Calculations on the point defect Sn<sub>Y</sub> in yttrium disilicide (No. 191) (on 1 of 8 sublattice sites) with r2SCAN+D3(BJ)-ATM yield a density of states within about 0.4 eV of the Fermi energy of 0.479 states/eV per atom.
Calculations on a (111) film of Mn<sub>3</sub>Sb (ca. 9 Å thick, outermost manganese exchanged for rhodium) with DFT (PBEsol) yield a work function Φ of 4.52 eV.
With r2SCAN-L, we obtain for the point defect Sn<sub>Sb</sub> (site 3 of 4) in InAl<sub>5</sub>As<sub>2</sub>Sb<sub>4</sub> (No. 156) (on 1 of 12 sublattice sites) (remark: doubtful: it includes the strain energy of another functional's geometry) an energy of substitution of 1.13 eV.
Calculations on the (001) surface of SrMg2Pt (Cmcm) (12.2 Å film) with DFT (PBEsol) yield a density of states within about 0.2 eV of the Fermi energy of 0.534 states/eV per atom.